Computed values

1. Au2CdSiSe2Te2 in Fmm2: MS2 (remark: doubtful: it includes the strain energy of another functional's geometry) heat of formation -0.09 eV per atom
2. Y2Sc2As3S in Cmmm: LDA (remark: doubtful: it includes the strain energy of another functional's geometry) heat of formation -1.73 eV per atom
3. Ca3Bi2Se6 in R-3m: r2SCAN+rVV10 heat of formation -1.46 eV per atom
4. KScIn2I5Cl in P1: LDA (remark: doubtful: it includes the strain energy of another functional's geometry) heat of formation -1.28 eV per atom
5. Ga2In2TeS3Se2 in P1: r2SCAN heat of formation -0.67 eV per atom
6. Ti2AlSiGe in Imm2: PET-OMat-S (machine-learned potential) heat of formation -0.49 eV per atom
7. CaIn2Ga2 in P-3m1: OFR2 heat of formation -0.26 eV per atom
8. WFe3 in Pm-3m: HSE06 (remark: doubtful: the cell isn't fully relaxed) heat of formation 0.65 eV per atom
9. CdHg5S4Te2 in P3m1: PBEsol+SOC (remark: doubtful: it includes the strain energy of another functional's geometry) heat of formation -0.21 eV per atom
10. ScTaB4 in P6/mmm: OFR2 heat of formation -0.90 eV per atom
11. ScTiCo4 in F-43m: PBEsol heat of formation -0.35 eV per atom
12. CdSn2O5 in Cmcm: HSE06 heat of formation -1.47 eV per atom
13. Ti3GaB in Pm-3m: HSE06 heat of formation -0.51 eV per atom
14. K2CdHgSb2 in P-6m2: PBEsol heat of formation -0.37 eV per atom
15. B5As2Sb3 in Imm2: r2SCAN heat of formation 0.19 eV per atom
16. Mg2Hf2GeO8 in C2: r2SCAN heat of formation -2.93 eV per atom
17. ScNi5 in F-43m: HSE06 heat of formation -0.12 eV per atom
18. MgCu2Sn2 in C2/m: rVV10 heat of formation 0.01 eV per atom
19. CaTi2Cu3 in P4/mmm: HSE06 (remark: doubtful) heat of formation 0.01 eV per atom
20. Ba2CaMg6Sb6 in P-31m: PBEsol heat of formation -0.75 eV per atom
21. CaSn3Se4 in Pm-3m: r2SCAN heat of formation -0.87 eV per atom
22. LuSc2AlO6 in R3: mBEEF (remark: doubtful: the cell isn't fully relaxed) heat of formation -3.62 eV per atom
23. AuSi2P3 in Imm2: MS-PBEl (remark: doubtful: it includes the strain energy of another functional's geometry) heat of formation -0.14 eV per atom
24. SrSb3 in C2/m: r2SCAN+D3(BJ) heat of formation -0.54 eV per atom